La3Pd4 [R-3], neutral Pd vacancy (VPd) (site 1 of 3), 28-atom cell | vdW-DF2 | density of states within about 0.4 eV of the Fermi level: 0.672 states/eV per atom